r2SCAN+rVV10 gives the band of the O-C stretch of CH3 bonded to O (the higher in wavenumber of 2 such; one mode per cell) at the reacting site after the step O-Hf(OMe)3* → O-HfH(OMe)2* + H2C=O (earlier: Hf(OMe)4 monomer binds at O-H and loses OMe as MeOH) on α-cristobalite SiO$_{2}$(101) surface with 4.9 single silanol groups per nm² (1.6 nm² cell) (remark: such values missed their lab check in r2SCAN+rVV10; the product may have lower forms) a wave number (harmonic) of 1116 1/cm and a harmonic frequency ω of the deuterated analog (D for H) of 1127 1/cm. r2SCAN meta-GGA predicts that an O atom (bonded to 4 In; 3.76 Å from the defect) at an O vacancy (charge +2; the missing O was bonded to 3 In and 1 Zn; nearest metals In at 2.0 Å, Zn at 2.4 Å, In at 2.5 Å, In at 2.6 Å and Zn at 3.2 Å) in amorphous In-Zn oxide (In:Zn = 2:1) (remark: such values missed their lab check; a learned potential made the glass) has a ¹⁷O quadrupole coupling constant (C_Q) of 2.41 MHz and an electric field gradient asymmetry parameter of 0.00. r2SCAN+rVV10 on r2SCAN geometries gives the recoil ejection of SiF2 from the surface of reconstructed NH$_{2}$- and NH-terminated amorphous Si$_{3}$N$_{4}$ surface with 6.9 HF/nm² added (kick along the outward normal to the group SiF2 as a whole, which has 2 Si-N bonds to the surface and whose Si lies 3.41 Å below the highest atom, 1.16 nm² cell at 0 K) (remark: not checked against measurements; a learned potential made the glass) an unrelaxed removal energy of neutral SiF$_{2}$ (all atoms fixed) of 8.88 eV. PBE0-D3(BJ)//ωB97X-D3(BJ) gives the gas-phase addition Mo((CH3)3CN)2Cl2 + HI → Mo((CH3)3CNH)((CH3)3CN)Cl2I (remark: not checked against measurements) a reaction enthalpy ΔH$_{r}$ (298 K) of -85.0 kJ mol⁻¹.